DFT (r2SCAN) run on ZnO (P63mc) with Nb on 2.08% of the Zn sites (8.8×10²⁰ cm⁻³), periodic array of neutral dopants, at the undoped r2SCAN lattice, site symmetry m, no spin-orbit coupling (remark: not checked against measurements; another form is close in energy, and other methods may prefer it) finished: mean energy of the second-lowest minority-spin Nb d level in the conduction band (above the valence band edge) = 3.39 eV, bottom of the second-lowest minority-spin Nb d level in the conduction band (above the valence band edge) = 3.36 eV, top of the second-lowest minority-spin Nb d level in the conduction band (above the valence band edge) = 3.41 eV, filling of the second-lowest minority-spin Nb d level in the conduction band = 0.0 %, share on Nb of the second-lowest minority-spin Nb d level in the conduction band = 72 %